| Crystal | Symmetry | System | Method | Result |
|---|---|---|---|---|
| Na2Ta2Se3S | P3m1 | +1% biaxial strain in the (0001) plane | DFT-PBEsol | calculated minimum direct band gap 1.100 eV |
| C2H7N3S2 | P-1 | - | HSE06+D3 | calculated minimum direct band gap 2.620 eV |
| In2HfSiO7 | Cm | -0.8% uniaxial strain along [001] | HLE17 | calculated minimum direct band gap 3.764 eV |
| PtN2 | Pa-3 | - | DFT-HSE06 | calculated minimum direct band gap 2.933 eV; reciprocal of the direction-averaged inverse hole effective mass 0.288 m₀ |